Simulation summary

1. iron copper sulfide FeCu$_{4}$S$_{4}$ [I-42m], Co-for-Fe substitution, sublattice concentration 1/4: DFT-PBEsol substitution energy 0.70 eV